Simulation summary

* InGaAs₂ in No. 115, lattice parameters set to InGaSb₂ values: DFT (PBEsol) (remark: doubtful) arithmetic mean of the Voigt and Reuss shear moduli 23.24 GPa, Young's modulus (Voigt–Reuss–Hill average) 48.22 GPa, elastic modulus C11 49.91 GPa, elastic modulus C12 -2.33 GPa, elastic modulus C13 3.94 GPa, elastic modulus C33 45.51 GPa
* Cd₂AsI in No. 160: PBE+D3(BJ) (remark: doubtful) arithmetic mean of the Voigt and Reuss shear moduli 6.39 GPa, Young's modulus (Voigt–Reuss–Hill average) 17.75 GPa, elastic modulus C11 55.32 GPa, elastic modulus C12 39.42 GPa, elastic modulus C13 9.89 GPa, elastic modulus C33 33.90 GPa
* MgZnO₂ in No. 156: r2SCAN meta-GGA arithmetic mean of the Voigt and Reuss shear moduli 46.31 GPa, Young's modulus (Voigt–Reuss–Hill average) 124.8 GPa, structural energy difference relative to the Pmn21 form 0.44 meV/atom
* MgCoO₃ in No. 148: DFT (PBE) arithmetic mean of the Voigt and Reuss shear moduli 82.53 GPa, Young's modulus (Voigt–Reuss–Hill average) 212.8 GPa, elastic modulus C11 305.5 GPa, elastic modulus C12 135.6 GPa, elastic modulus C13 98.23 GPa, elastic modulus C33 252.7 GPa
* yttrium fluoride in No. 221: BLYP arithmetic mean of the Voigt and Reuss shear moduli 31.27 GPa, Young's modulus (Voigt–Reuss–Hill average) 82.77 GPa, elastic modulus C11 209.9 GPa, elastic modulus C12 12.39 GPa, elastic modulus C44 10.69 GPa
* Ga4TeSe2S in P3m1: SevenNet-l3i5+D3(BJ) (machine-learned potential) arithmetic mean of the Voigt and Reuss shear moduli 11.00 GPa, Young's modulus (Voigt–Reuss–Hill average) 28.60 GPa, elastic modulus C11 61.32 GPa, elastic modulus C12 25.44 GPa, elastic modulus C13 8.49 GPa, elastic modulus C33 28.88 GPa
* InAlS₃ in No. 167: MACE-MPA-0 (machine-learned potential) arithmetic mean of the Voigt and Reuss shear moduli 24.15 GPa, Young's modulus (Voigt–Reuss–Hill average) 65.48 GPa, elastic modulus C11 126.3 GPa, elastic modulus C12 91.02 GPa, elastic modulus C13 39.68 GPa, elastic modulus C33 106.2 GPa
* pyrite-type CdSe2 in Pa-3: DFT-LDA arithmetic mean of the Voigt and Reuss shear moduli 22.09 GPa, Young's modulus (Voigt–Reuss–Hill average) 59.41 GPa, elastic modulus C11 89.62 GPa, elastic modulus C12 50.73 GPa, elastic modulus C44 24.06 GPa
* Mg₂SnSiN₄ in No. 82: PET-OMAD-S (machine-learned potential) arithmetic mean of the Voigt and Reuss shear moduli 70.70 GPa, Young's modulus (Voigt–Reuss–Hill average) 182.9 GPa, elastic modulus C11 220.6 GPa, elastic modulus C12 101.8 GPa, elastic modulus C13 127.1 GPa, elastic modulus C33 175.6 GPa
* Co2Ag3Al in P2/m: PET-OMat-S (machine-learned potential) arithmetic mean of the Voigt and Reuss shear moduli 32.81 GPa, Young's modulus (Voigt–Reuss–Hill average) 89.33 GPa, isotropic Poisson ratio (VRH) 0.361, v_L (polycrystal) 4.160 km/s, polycrystalline transverse sound velocity 1.939 km/s, θ_D from elastic constants 264.4 K
* iron in No. 225: PET-MAD-S 1.6 (machine-learned potential) arithmetic mean of the Voigt and Reuss shear moduli 150.1 GPa, Young's modulus (Voigt–Reuss–Hill average) 374.5 GPa, elastic modulus C11 370.6 GPa, elastic modulus C12 184.9 GPa, elastic modulus C44 207.2 GPa, isotropic Poisson ratio (VRH) 0.247; vs lab value: Fe (Im-3m): shear modulus 81.4 GPa (polycrystal, 293 K, soft); Fe (α, Im-3m): Young's modulus 210 GPa (293 K), Poisson's ratio 0.28 (293 K)
* ZrNbCl₆ in No. 225: SevenNet-0 (machine-learned potential) arithmetic mean of the Voigt and Reuss shear moduli 17.35 GPa, Young's modulus (Voigt–Reuss–Hill average) 44.50 GPa, elastic modulus C11 89.74 GPa, elastic modulus C12 6.35 GPa, elastic modulus C44 8.73 GPa, isotropic Poisson ratio (VRH) 0.283